DFT results

Formula; Case; Functional; Result
the reactant complex of the gas-phase protolysis Al(CH3CH(CH3)O)(CH3)2 + CH3SH → Al(CH3S)(CH3)2 + CH3CH(CH3)OH; singlet; ωB97X-D3(BJ); "d(Al–O) for the bond broken by the reaction 1.73 Å; MBO(Al–O) for the bond broken during the reaction 1.02; d(H–S) for the bond broken by the reaction 1.34 Å; MBO(H–S) for the bond broken during the reaction 0.94; r_Al–S (bond formed during the reaction) 2.52 Å; bond order (Mayer) of the Al–S bond formed on going from reactants to products 0.43"
reactant complex of the gas-phase ligand exchange Ru(acac)2(CO)2 + Al(CH3)2Cl → Ru(acac)Cl(CO)2 + Al(acac)(CH3)2; "singlet; acac: acetylacetonate"; ωB97X-D3(BJ); "r_Al–O (bond formed during the reaction) 1.95 Å; bond order (Mayer) of the Al–O bond formed on going from reactants to products 0.48"
1st TS for Al-O cleavage with HF2⁻(aq) as the etching species and the AlF2(H2O)-OAl(OH)2(H2O) cluster standing in for Al2O3; "3 further explicit waters, etchant at 1 mol/L, a path on which the metal first binds the new group; at this point: Al-F forms and 2 H transfers"; B3LYP-D4/C-PCM; "r(Al–O_leaving) 1.906 Å; imaginary frequency magnitude 93 1/cm; bond-forming Al–F distance 2.601 Å; angle between the forming bond and the leaving-group bond 86 deg"
intermediate of the gas-phase ligand exchange Ir(acac)(cod) + Al(CH3)3 → Ir(CH3)(cod) + Al(acac)(CH3)2; "singlet, with both the old and the new bonds; acac: acetylacetonate, cod: 1,5-cyclooctadiene"; ωB97X-D3(BJ); "r_Al–O (bond formed during the reaction) 1.85 Å; bond order (Mayer) of the Al–O bond formed on going from reactants to products 0.70"